formula; symmetry; case; method; result
14H-silicon carbide; P3m1; for T = 600 K; r2SCAN; "lattice contribution to the thermal conductivity 130 W/mK; isotopically pure κph 130 W/mK; lattice contribution to the thermal conductivity with 100 nm grains 59 W/mK; lattice component of thermal diffusivity 38 mm²/s; CV per unit volume 3.33 MJ/(m³ K); mode-heat-capacity-weighted average anharmonic linewidth as a percentage of frequency 0.38"
CdHgSe2; P-4m2; for T = 300 K; r²SCAN+rVV10; "phonon thermal conductivity along the a axis 0.80 W/mK; phonon thermal conductivity along b 0.80 W/mK; lattice thermal conductivity κl in the c direction 0.56 W/mK"